Simulation summary

crystal, symmetry, theory, minimum optical phonon frequency ω_min at the Γ point (imaginary modes negative) [cm⁻¹]
CuGaCl3Br, P1, r2SCAN, 49.34